{"compound": "GaN", "space_group": "P6_3mc, No. 186", "system": "Li_i at a pure-edge threading dislocation with b = 1/3⟨11-20⟩, Burgers vector 1/3⟨11-20⟩, line along [0001], glide plane (1-100), core structure: 8 ring, one defect per 10.4 Å of line", "method": "HSE06 on r2SCAN geometries", "remark": "the same calculation in r2SCAN missed its lab check in Si; the clean core has a lower form, which was corrected for; the core shifts or is rebuilt, so it depends on the defects' spacing", "binding energy to the dislocation in charge state +1 (positive = attractive) [eV]": 2.18}
{"compound": "a-In–Ga–Zn–O with cation ratio In:Ga:Zn = 2:3:1", "system": "O atom (bonded to 2 In and 2 Ga; 3.07 Å from the defect) at interstitial H (charge +1; as a hydroxyl; nearest metals Ga at 2.5 Å, In at 2.6 Å, Ga at 2.7 Å, In at 2.9 Å and Ga at 2.9 Å)", "method": "HSE06 on r2SCAN geometries", "remark": "such values missed their lab check; a learned potential made the glass", "¹⁷O C_Q [MHz]": 3.71}
{"compound": "a-GaZnO (Ga:Zn = 1:2)", "system": "Zn atom (bonded to 4 O; 3.62 Å from the defect) at an O vacancy (charge +2; the missing O was bonded to 4 Zn; nearest metals Zn at 1.9 Å, Zn at 2.1 Å, Zn at 2.4 Å, Zn at 3.0 Å and Zn at 3.3 Å)", "method": "LAK on r2SCAN geometries", "remark": "such values missed their lab check; a learned potential made the glass", "C_Q(⁶⁷Zn) [MHz]": 16.6}
{"compound": "Mo on the Sc site at the Σ11 (113)[1-10] symmetric tilt GB in L1_2 Al3Sc", "system": "1.81 at/nm² of solute", "method": "r2SCAN + Landauer transport", "remark": "this method missed its lab check on pure metals' clean boundaries; may not be converged", "impurity-induced excess boundary resistance (resistance × area) [fΩ m²]": -0.12, "AR [fΩ m²]": 1.62, "mean electron reflection probability [%]": 48.2, "ballistic Landauer conductance per unit area [×10¹⁵ S/m²]": 0.2968}
{"compound": "alpha-Al2O3", "system": "C_Al-Zr_Al pair, charge -1, spin 1/2, about C1 symmetry, nucleus: Al with 6 O at 1.81 to 2.04 Å, 3.13 Å from the atom with the most spin", "method": "HSE06", "remark": "this charge is never the stable one; the isotropic part lacks core polarization", "a_iso(²⁷Al) [MHz]": 17.7, "axial part b of the aluminum-27 hyperfine interaction (A∥ = A_iso + 2b) [MHz]": 1.75}
{"compound": "protonolysis reaction ZrCl4 + (CH3)2NNH2 → Zr(CH3N(CH3)NH)Cl3 + HCl in the gas phase", "method": "r2SCAN-D4//ωB97X-D3(BJ)", "remark": "the same calculation in ωB97M-V missed its lab check on activation energies; the saddle lies below the separated products", "activation enthalpy at 298 K relative to the separated reactants on the singlet surface [kJ mol⁻¹]": 5.2}
{"compound": "pseudomorphic Al0.25Ga0.75N on GaN(0001)", "system": "Ga atom (bonded to 3 N at 1.97 to 2.10 Å and 1 Ga at 2.67 Å; 1.8 Å from the defect's centre; 3.9 Å into the GaN from the interface at the N face (000-1) of GaN) at an N vacancy (charge -1; 3.6 Å into the GaN from the interface at the N face (000-1) of GaN) in a stack", "method": "r2SCAN ΔSCF on HSE06 geometries", "remark": "atoms' shifts narrowly missed their lab check; one small model of the interface; the alloy is an ordered stand-in", "E_B(Ga 2p) − ⟨E_B⟩(Ga 2p inside defect-free GaN) [eV]": -0.85}
{"compound": "thermal ALD of Cu on Cu(111) from Cu(P(CH3)3)(acac), then NH3, then H2", "system": "doses: 10 Pa for 2 s then 100 Pa for 10 s then 100 Pa for 10 s, with 5 s purges, acac: acetylacetonate", "method": "a mean-field microkinetic model on rev-vdW-DF2 (worse than guessing on published processes)", "remark": "this model missed its lab check; the model has no sink for the precursor's carbon, so any that stays limits growth; unlimited, CVD-like growth from an endless supply of gas", "net per-cycle Cu growth at 100 °C [atoms/nm²]": 30000, "net per-cycle Cu growth at 200 °C [atoms/nm²]": 58000, "net per-cycle Cu growth at 300 °C [atoms/nm²]": 1400}
{"compound": "a-In–Ga–Zn–O with cation ratio In:Ga:Zn = 1:2:1", "system": "O atom (bonded to 3 Ga; 2.87 Å from the defect) at an O vacancy holding one H (charge -1; as H on metal; the missing O was bonded to 1 In and 2 Ga; nearest metals Ga at 1.9 Å, In at 2.0 Å, Ga at 2.5 Å, Zn at 2.7 Å and In at 3.1 Å)", "method": "r2SCAN", "remark": "such values missed their lab check; a learned potential made the glass; metals trap two of the electrons, and in HSE06 such forms are almost never as stable as charge +1; includes a lasting rearrangement of the glass", "¹⁷O C_Q [MHz]": 5.09, "EFG asymmetry parameter η": 0.82}
{"compound": "V_As with 2 H added near the interface of Al2O3 on Ga-terminated GaAs(001)", "system": "1.7 Å into GaAs from interface 1 (cation-terminated top (001) face of GaAs, in contact with Al2O3)", "method": "HISS", "remark": "one site in one model; the defect moves or rebonds away from this site; includes a wider rearrangement of the stack; the passivant doesn't stay bonded at the defect; its depth differs with its charge; not checked against measurements", "total binding energy with respect to 2 isolated H atoms (positive = stable), with the charge state held at +3 [eV]": 5.03, "total binding energy with respect to 2 isolated H atoms (positive = stable), with the charge state held at +2 [eV]": 3.85}
{"compound": "GaAs", "system": "Pt_Ga, charge +1, spin 1, about Cs symmetry, nucleus: As with 1 Pt at 2.44 Å and 3 Ga at 2.47 to 2.48 Å, 2.44 Å from the atom with the most spin", "method": "PBEsol on HSE06 geometries", "remark": "the ground state is unsure; sensitive to the k-mesh; the isotropic part lacks core polarization; in a test radical the isotropic part was over 25% off the all-electron value", "A_iso(⁷⁵As) [MHz]": 92.1, "⁷⁵As dipolar hyperfine coupling A_dip (A∥ = A_iso + 2A_dip) [MHz]": 28.8}
{"compound": "reaction Rh(C2H4)2Cp(g) + 5/2 N2H4(g) → Rh(s) + 2 C2H4(g) + 5 HCN(g) + 5 H2(g)", "method": "CCSD(T) with measured sublimation enthalpies", "298 K reaction enthalpy [eV]": 3.07}
{"compound": "rutile GeO2", "space_group": "P4_2/mnm, No. 136", "system": "Be interstitial migration, path: the lowest for long-range travel along one line, charge +2", "method": "HSE06", "remark": "not checked against measurements", "lowest principal component of the activation elastic dipole tensor, transition state minus the orientation average of the ground state (positive if the crystal expands) [eV]": -3.1, "ΔP_2 (ΔP_1 ≤ ΔP_2 ≤ ΔP_3), principal values of the saddle-point elastic dipole minus the orientation-averaged ground-state dipole, positive = expansive [eV]": 0.5, "highest principal value of the activation elastic dipole tensor (saddle point minus orientation-averaged ground state, positive for expansion) [eV]": 3.4}
{"compound": "O vacancy with added H near the amorphous SiO2/amorphous InGaZnO4 interface (model 2)", "system": "0.4 Å into the a-SiO2 from interface 1", "method": "HISS", "remark": "one site in one model; not checked against measurements", "dissociation energy for release of a free H atom, defect charge q = -1 in both initial and final states [eV]": 2.76}
{"compound": "(0001) surface of β-Si3N4 with 6.0 NH2 nm⁻² and 6.0 NH nm⁻²", "system": "etch step (*N)2(*NH)SiF + HF(g) + iPrOH(g) → (*N)2SiF2···*NH2 + CH3(CH(CH3)(OH))(g) (HF adding across the Si-N back bond (to *NH), with iPrOH as the proton's relay), 1.50 nm² surface cell", "method": "transition-state theory on ωB97M-V//r2SCAN+rVV10", "remark": "r2SCAN+rVV10 missed its lab check on barriers; the products lie above the transition state", "lg(k/s⁻¹) at 25 °C, reactant already adsorbed": -10.2, "lg(k/s⁻¹) at 250 °C, reactant already adsorbed": -0.5, "lg(k/s⁻¹) at 600 °C, reactant already adsorbed": 4.7}
{"compound": "orthorhombic antipolar Hf0.5Zr0.5O2 (space group No. 61, Pbca) containing strontium on 6.25% and tantalum on 12.5% of its cation sites", "system": "zero stress, one Hf13Zr13Ta4Sr2O64 special quasirandom structure (SQS)", "method": "LDA", "remark": "not checked against measurements", "smallest pseudocubic lattice constant [Å]": 4.982, "length of the middle pseudocubic axis [Å]": 5.030, "longest pseudocubic lattice constant [Å]": 5.208}
{"compound": "otherwise H-covered Si(110)", "system": "band of the Ge-Cl stretch of Cl bonded to Ge (one mode per cell) at the reacting site before the step Cl* + H* → HCl(g) (at two top atoms that face each other across a trough (Ge-Cl and Ge-H)), 1.3 nm² cell", "method": "PBEsol", "vibrational frequency in the harmonic approximation [cm^-1]": 360}
{"compound": "suspended 5-cation-layer-thick membrane cut parallel to the (011) plane of polar orthorhombic HfO2 (Pmn2_1)", "system": "indexed on a 3.4 × 5.1 × 3.8 Å cell, with 2 × (O replaced by 2 F) on each face per 43 Å² cell, faces named by its polarization as cut", "method": "r2SCAN on r2SCAN+rVV10 geometries", "remark": "not checked against measurements; the film left that phase as it relaxed, and what it became depends on the search", "area-normalized excess energy ΔE/2A (average of both faces, relative to the crystal and free HF and H2O at 0 K) [J/m^2]": -0.483, "energy above the monoclinic bulk (space group P21/c), with HF and H2O referenced to the free molecules at 0 K [meV per cation]": -6.0, "vacuum level of the positively polarized surface relative to the negatively polarized surface [eV]": 0.00}
{"compound": "WSi2", "space_group": "I4/mmm, No. 139", "system": "C_i, CH4/H2 atmosphere at 1 bar per gas, in the absence of compound formation", "method": "RPBE on rescaled r2SCAN geometries", "remark": "not checked against measurements", "log₁₀ c_eq (dissolved C atoms per host atom, T = 100 °C)": -67.3, "log₁₀ c_eq (dissolved C atoms per host atom, T = 400 °C)": -34.8, "log₁₀ c_eq (dissolved C atoms per host atom, T = 800 °C)": -19.5}
{"compound": "a-InGaO (In:Ga = 1:1)", "system": "O atom (neighbours Ga at 1.83 Å (which has 5 O), Ga at 1.88 Å (5 O), Ga at 1.99 Å (6 O); 2.65 Å from the defect) at interstitial H (charge -1; as H on metal; nearest metals Ga at 1.5 Å, In at 2.3 Å, Ga at 3.2 Å, In at 3.3 Å and Ga at 3.3 Å)", "method": "r2SCAN ΔSCF", "remark": "not checked against measurements; a learned potential made the glass; usually not the lowest form at this charge; without the cell's charged background, about 0.2 eV higher per unit of positive charge", "O 1s core-level binding energy shift relative to the O average in the defect-free film [eV]": 0.31}
{"compound": "CdF2(111) surface", "system": "reaction Cd* + 2 F* + HBr(g) → Cd vacancy + CdFBr(g) + HF(g) at a top Cd atom (originally bonded to 7 F), 1.50 nm² surface cell", "method": "HSE06-D3(BJ)//r2SCAN+rVV10", "remark": "r2SCAN+rVV10 missed its lab check on which materials etch", "overall reaction energy per atom removed [eV]": 3.02}
{"compound": "Ge (Fd-3m) with V on 3.12% of the Ge sites (1.4×10²¹ cm⁻³)", "system": "periodic array of neutral dopants, at the undoped r2SCAN lattice, no spin-orbit coupling, conduction band edge taken at L", "method": "TASK on r2SCAN geometries", "remark": "not checked against measurements", "undoped-host Γ-valley offset E_Γ − E_c [eV]": -0.077, "change with doping in the energy of the zone-centre valley relative to the conduction band edge [eV]": 0.126, "energy of the conduction-band valley 0.81 of the way from the zone centre to X in the undoped crystal, measured from the conduction-band edge [eV]": 0.439, "(E_Δ − E_c)_doped − (E_Δ − E_c)_undoped for the conduction valley at k = 0.81 ΓX [eV]": 0.004}
{"compound": "substitutional Br on one Al site 2.9 Å below the Al-terminated NiAl(100) surface", "method": "RPBE on rescaled rev-vdW-DF2 geometries", "remark": "the same calculation in rev-vdW-DF2 missed its lab check on pure metals; the clean slab may be magnetic; run without spin, though it may be magnetic", "E_f(Br_Al) vs. HBr(g) − 0.5 H2(g) and solid Al [eV]": 4.55}
{"compound": "added helium atom in amorphous WSi2", "system": "mean across supercells, quantum tunneling not included", "method": "PBEsol + harmonic transition-state theory on rescaled r2SCAN geometries and vibrations", "remark": "not checked against measurements; a most stable site has a host atom moved to another place, and a lower one may have been missed; for H in metallic glasses such barriers are mostly above the measured ones; a learned potential made the glass; may be off by several orders of magnitude", "lg(D/(m²·s⁻¹)) at 25 °C": -47.8, "lg(D/(m²·s⁻¹)) at 100 °C": -39.5, "lg(D/(m²·s⁻¹)) at 400 °C": -24.8}
{"compound": "the aqueous conversion of [Pd(C2H7NO)2]²⁺ (square planar, singlet, ligand bound by 2 alcohol OH and 2 amine N, protonated at coordinated alcohol O ×2) to [Pd(C2H7NO)2(H2O)2]²⁺ (square planar, singlet, ligand bound by 2 amine N, protonated at alcohol O ×2)", "system": "balanced by liquid water; ligand, in any protonation state: ethanolamine", "method": "ωB97M-V/SMD//B3LYP-D4 with 12 explicit outer waters and a learned potential's vibrations", "remark": "not checked against measurements; unsure by about 10 kJ/mol", "standard free energy change ΔG° at 25 °C [kJ mol⁻¹]": 0.0}
{"compound": "SiO2 on Si3N4", "system": "Si atom (bonded to 4 O at 1.58 to 1.80 Å; 2.7 Å from the defect's centre; 3.3 Å into the amorphous SiO2 from the interface) at an O vacancy (charge +2; 5.2 Å into the amorphous SiO2 from the interface) in a stack", "method": "HSE06 ΔSCF", "remark": "atoms' shifts narrowly missed their lab check; one small model of the interface; the frozen core made Si's shifts 12% too large in test molecules; includes this model's interface dipole; not converged with the cell's size", "Si 2p binding energy shift relative to the average inside the defect-free amorphous Si3N4 [eV]": 3.31}
{"compound": "gaseous NCO", "system": "name: the neutral radical of the isocyanato ligand", "method": "binary-encounter-Bethe (BEB) theory on G0W0 levels//ωB97X-D3(BJ)", "remark": "not checked against measurements", "k_ion (Maxwellian electrons, k_BT = 2 eV) [m³/s]": 2.8e-17, "k_ion (Maxwellian electrons, k_BT = 3 eV) [m³/s]": 3.5e-16, "k_ion (Maxwellian electrons, k_BT = 5 eV) [m³/s]": 3.3e-15, "k_ion (Maxwellian electrons, k_BT = 10 eV) [m³/s]": 2.2e-14}
{"compound": "pristine TiN (100) facet", "system": "intact adsorbed BMe3, at a coverage of 0.86/nm²", "method": "r2SCAN on r2SCAN+rVV10 geometries", "work function after adsorption [eV]": 2.88}
{"compound": "CuAl2", "space_group": "I4/mcm, No. 140", "system": "zirconium atoms randomly occupying aluminum lattice sites, defect-to-lattice-site ratio 2.9:100, corresponding to 4% of the aluminum positions", "method": "PBEsol", "remark": "many defects may have changed form on relaxing", "DOS at E_F [states/(eV atom)]": 0.34}
{"compound": "elementary step Al(CH3)Br* → Al(CH3)* + Br* on D0₂₃-type ZrAl3(110) with Al termination", "method": "RPBE//rev-vdW-DF2", "remark": "this method puts whole depositions too far uphill", "reaction energy E_rxn, non-interacting separate adsorbates [eV]": -0.15}
{"compound": "PtSSe (Se-Pt-S from the bottom) on PtSe2 bilayer sliding from AbC AbC to AbC BcA stacking", "system": "stacking sequence read from the bottom up, capital letters denote anions, lattice-matched by strain", "method": "LDA", "remark": "not checked against measurements", "theoretical interlayer shear strength, sliding out of AbC AbC stacking [MPa]": 1645}
{"compound": "aqueous conversion of [Zr(C2O4)(OH)(H2O)4]⁺ (pentagonal bipyramidal, singlet, ligand bound by 2 carboxyl O) to [Zr(C2O4)(OH)(H2O)5]⁺ (dodecahedral, singlet, ligand bound by 2 carboxyl O)", "system": "balanced by liquid water; ligand, in any protonation state: oxalate", "method": "r2SCAN-D4/SMD//B3LYP-D4 with no outer waters", "remark": "not checked against measurements", "standard free energy change ΔG° at 25 °C [kJ mol⁻¹]": 11.5}